Calculated properties

Within HSE06, the Mg–Cd complex (MgGa–CdGa) in wurtzite gallium mononitride in P63mc, #186 (total magnetization (μB): 2 for q = 0, 1 for q = -1) (remark: such values missed their lab check) is found to have an accepting-mode phonon energy ħΩ for charge state 0, along the 0/-1 configuration coordinate of 28 meV, an E(q = -1, Req of q = 0) − E(q = -1, Req of q = -1) of 0.37 eV, a Huang–Rhys factor in charge state -1, starting from the geometry of charge state 0 of 8.0, an accepting-mode phonon energy ħΩ for charge state -1, along the 0/-1 configuration coordinate of 36 meV and a FWHM at 0 K of the luminescence from electron capture by a centre of charge 0 of 0.36 eV.
O-site S (SO) in hafnium zirconate in Pc, #7 (at an O site coordinated by 2 Hf and 2 Zr (mean distance 2.19 Å), magnetic moment 1 μB in charge state +5 and 0 μB in charge state +4, metastable configuration in charge state +4) was studied in r²SCAN (remark: it has rearranged away from the named sites; one charge is never the lowest (negative U); an unsure charge correction; one vibration describes it poorly; a lower structure may be missing; such values missed their lab check), where its accepting-mode phonon energy ħΩ for charge state +5, along the +5/+4 configuration coordinate equals 32 meV, its Huang–Rhys factor in charge state +4, starting from the geometry of charge state +5 equals 61, its accepting-mode phonon energy ħΩ for charge state +4, along the +5/+4 configuration coordinate equals 32 meV and its FWHM at 0 K of the luminescence from electron capture by a centre of charge +5 equals 0.44 eV.